First-principles data

HISS gives the (Al_Si–H_i) defect complex in α-quartz SiO2 in P3_221, no. 154 (net spin 0 μB at charge 0 and 1 μB at charge -1) (remark: one charge is never the lowest (negative U); one vibration describes it poorly; such values missed their lab check) a Huang-Rhys parameter for charge state 0, from the relaxed geometry of charge state -1 of 61, a 1D effective phonon energy ħΩ, charge 0, 0/-1 CCD of 103 meV and a 1D effective phonon energy ħΩ, charge -1, 0/-1 CCD of 36 meV.
HSE06 hybrid DFT predicts that an O_i center in HfO2 in Pca2_1, no. 29 (net spin 0 μB at charge +2 and 1 μB at charge +1, in a metastable form at charge +2) (remark: one charge is never the lowest (negative U); one vibration describes it poorly; from an extrapolated curve; such values missed their lab check) has a Huang-Rhys parameter for charge state +2, from the relaxed geometry of charge state +1 of 27.
DD-r2SCAN predicts that Ni on Y's site in cubic Y2O3 in Ia-3 (on the Y site with 6 O neighbours at a mean 2.28 Å, net spin 2 μB at charge -1 and 1 μB at charge -2, in a metastable form at charge -1) (remark: one vibration describes it poorly; such values missed their lab check) has a Huang-Rhys parameter for charge state -1, from the relaxed geometry of charge state -2 of 76, a 1D effective phonon energy ħΩ, charge -1, -1/-2 CCD of 20 meV and a 1D effective phonon energy ħΩ, charge -2, -1/-2 CCD of 20 meV.
HISS gives Al on Ga's site next to a vacancy of O in beta-Ga2O3 in C2/m (on the O site with 3 Ga neighbours at a mean 1.91 Å and the Ga site with 6 O neighbours at a mean 2.00 Å, net spin 0 μB at charge +2 and 1 μB at charge +1, in a metastable form at charge +2) (remark: one charge is never the lowest (negative U); the pair isn't bound at some charges; one vibration describes it poorly; from an extrapolated curve; such values missed their lab check) a Huang-Rhys parameter for charge state +1, from the relaxed geometry of charge state +2 of 82.
r2SCAN meta-GGA predicts that a N_i center in monoclinic ZrO2 in P2_1/c, no. 14 (net spin 0 μB at charge +1 and 1 μB at charge 0, in a metastable form at charge +1) (remark: a lower electronic state was found; one charge is never the lowest (negative U); one vibration describes it poorly; such values missed their lab check) has a Huang-Rhys parameter for charge state +1, from the relaxed geometry of charge state 0 of 35, a 1D effective phonon energy ħΩ, charge +1, +1/0 CCD of 43 meV and a 1D effective phonon energy ħΩ, charge 0, +1/0 CCD of 34 meV.